Computed values

At the DFT-HSE06 level, tetragonal BeCd4S5 (space group I-4) shows a net magnetic moment μ of 0.0 μB/atom.
According to DFT-r2SCAN, SrCaTi2Ge2O10 (space group P21) has a net magnetic moment μ of 0.0 μB/atom.